Simulation summary

With LAK on r²SCAN geometries, we obtain for an O atom (bonded to 1 Ga and 2 Zn; 2.99 Å from the defect) at interstitial H (charge -1; as H on metal; nearest metals Zn at 1.7 Å, In at 2.1 Å, Zn at 2.9 Å, In at 2.9 Å and Ga at 3.3 Å) in low-density a-InGaZnO₄ model with ρ = 4.75 g·cm⁻³ (remark: such values missed their lab check; a learned potential made the glass; usually not the lowest form at this charge) a quadrupole coupling C_Q of ¹⁷O of 4.68 MHz.

Calculations on a regular Si-Si bond with added S near the interface of SiO2 on Si(001) (model 2) (1.9 Å into the Si from interface 1) with HISS (remark: one site in one model; the passivant doesn't stay bonded at the defect; the defect moves or rebonds away from this site; not checked against measurements) yield a binding energy (positive if bound) relative to a free S atom (charge 0 before and after) of 3.26 eV, a binding energy (positive if bound) relative to a free S atom (Fermi level at the VBM of Si) of 3.26 eV, a binding energy (positive if bound) relative to a free S atom (Fermi level at mid-gap of Si) of 3.26 eV and a binding energy (positive if bound) relative to a free S atom (Fermi level at the CBM of Si) of 3.26 eV.

Calculations on N trapped at a vacancy in Nb in Im-3m (N next to 6 Nb) with r2SCAN meta-GGA (remark: not checked against measurements) yield a binding energy of interstitial N to the vacancy (positive if they attract, without zero-point energy) of 0.29 eV and a binding energy of interstitial N to the vacancy (positive if they attract, with zero-point energy) of 0.29 eV.

Calculations on an O vacancy in amorphous In-Ga-Zn oxide (In:Ga:Zn = 5:1:6) (162-atom sample no. 4) with HSE06 hybrid DFT (remark: a learned potential made the glass; not checked against measurements; the RPA puts such levels lower in energy; corrected for the glass's own relaxation) yield a transition level below conduction band (+2/0, between each charge's most stable site) of -0.31 eV.